First-principles data

monoclinic IrPd2Al8 [C2/m, #12] was studied in r2SCAN, where its imaginary dielectric function ε2 (interband only) at 3 eV equals 17 and its imaginary dielectric function ε2 (interband only) at 5 eV equals 7.7.
tetragonal InGa2Sn2 [P4/mbm, #127] was studied in r2SCAN, where its C_abs/V of a small sphere in water (400–700 nm) equals 3.7 μm²/μm³ and its C_abs/V of a small sphere in water (700–1350 nm) equals 1.2 μm²/μm³.